First-principles data

Formula; System; Theory; Remark; Result
gas-phase reaction Al(CH3CH(CH2)CH3)2(Me-amd) → AlH(CH3CH(CH2)CH3)(Me-amd) + CH3C(CH2)CH3; Me-amd: N,N'-dimethylacetamidinate; CCSD(T)//PBE0-D3(BJ); not checked against measurements; enthalpy change for the reaction at 298 K 102.2 kJ/mol
gas-phase reaction Ta(NtBu)(NEt2)3 + H2O → Ta(NtBu)(NEt2)2(OH) + HNEt2; -; r2SCAN-D4//PBE0-D3(BJ); not checked against measurements; ΔH(298 K) of reaction -55.3 kJ/mol
gas-phase reaction CF3CHO → CF3 + HCO; -; optB88-vdW//PBE0-D3(BJ); not checked against measurements; enthalpy change for the reaction at 298 K 322.0 kJ/mol
gas-phase oxidative addition Ru(PhEt) + NH3 → RuH(PhEt)(NH2); PhEt: ethylbenzene; ωB97M-V//ωB97X-D3(BJ) (ωB97X-V for some structures); this method missed its lab check on transition metals' reaction enthalpies; "molar reaction enthalpy ΔrH at T = 298 K -156.6 kJ/mol; ΔGr at 1 bar and 100 °C -94.6 kJ/mol; ΔGr at 1 bar and 200 °C -77.7 kJ/mol; ΔGr at 1 bar and 300 °C -61.0 kJ/mol; ΔGr at 1 bar and 400 °C -44.4 kJ/mol"
gas-phase reaction BH2N(CH3)2 → BH2N(CH2)(CH3) + H; -; ωB97M-V//PBE0-D3(BJ); not checked against measurements; enthalpy change for the reaction at 298 K 390.8 kJ/mol
gas-phase reaction RuCpEt(CO)2 + HF → RuCpF(CO)2 + C2H6; -; PBE0-D3(BJ); not checked against measurements; "ΔH(298 K) of reaction -6.5 kJ/mol; ΔS(298 K, 1 bar) for the reaction 14 J/(mol K)"
the gas-phase protolysis Ni(CH2CHCH2)Cp + HCl → NiCpCl + CH3CHCH2; -; CCSD(T)//ωB97X-D3(BJ); "the same calculation in ωB97M-V missed its lab check on transition metals' reaction enthalpies; a large T1 diagnostic"; molar reaction enthalpy ΔrH at T = 298 K -16.3 kJ/mol
gas-phase ligand-exchange reaction IrCl(CO)3 + AlH3 → IrH(CO)3 + AlH2Cl; -; CCSD(T)//ωB97X-D3(BJ); not checked against measurements; molar reaction enthalpy ΔrH at T = 298 K -92.3 kJ/mol
gas-phase reaction Co(MeCp)(CO)2 + H2 → CoH(CO)2 + MeCpH; -; PBE0-D3(BJ); "not checked against measurements; a ground state's spin is unsure"; "ΔH(298 K) of reaction 204.9 kJ/mol; ΔS(298 K, 1 bar) for the reaction 97 J/(mol K)"
the gas-phase reaction SiHCl3 → SiCl2 + HCl; -; CCSD(T)//PBE0-D3(BJ); -; ΔH(298 K) of reaction 228.9 kJ/mol
the gas-phase protolysis MoOCl4 + (CH3)2NNH2 → MoO(CH3N(CH3)NH)Cl3 + HCl; -; ωB97M-V//ωB97X-D3(BJ); this method missed its lab check on transition metals' reaction enthalpies; "molar reaction enthalpy ΔrH at T = 298 K -75.9 kJ/mol; ΔGr at 1 bar and 100 °C -61.1 kJ/mol; ΔGr at 1 bar and 200 °C -57.2 kJ/mol; ΔGr at 1 bar and 300 °C -53.4 kJ/mol; ΔGr at 1 bar and 400 °C -49.7 kJ/mol"
the gas-phase reaction Zr(NEt2)4 → Zr(NHEt)(NEt2)3 + C2H4; -; ωB97M(2)//PBE0-D3(BJ); not checked against measurements; ΔH(298 K) of reaction 75.6 kJ/mol
gas-phase reaction MoOCl3 → MoOCl2 + Cl; -; RPBE//PBE0-D3(BJ); -; enthalpy change for the reaction at 298 K 322.2 kJ/mol
the gas-phase reaction Ge(nPr)Cl3 → GeHCl3 + propene; -; ωB97M(2)//PBE0-D3(BJ); not checked against measurements; ΔH(298 K) of reaction 135.1 kJ/mol
the gas-phase oxygen transfer WO2Cl2 + CO → WOCl2 + CO2; -; ωB97M-V//ωB97X-D3(BJ); "this method missed its lab check on transition metals' reaction enthalpies; strong spin-orbit coupling is left out"; "molar reaction enthalpy ΔrH at T = 298 K 118.6 kJ/mol; ΔGr at 1 bar and 100 °C 113.2 kJ/mol; ΔGr at 1 bar and 200 °C 112.1 kJ/mol; ΔGr at 1 bar and 300 °C 111.2 kJ/mol; ΔGr at 1 bar and 400 °C 110.4 kJ/mol"
CoH(tmeda)Cl + AlH2Cl product channel of the gas-phase Co(tmeda)Cl2 + AlH3 reaction; tmeda: tetramethylethylenediamine; ωB97M-V//ωB97X-D3(BJ); not checked against measurements; "molar reaction enthalpy ΔrH at T = 298 K 17.7 kJ/mol; ΔGr at 1 bar and 100 °C 8.2 kJ/mol; ΔGr at 1 bar and 200 °C 5.2 kJ/mol; ΔGr at 1 bar and 300 °C 2.1 kJ/mol; ΔGr at 1 bar and 400 °C -1.0 kJ/mol"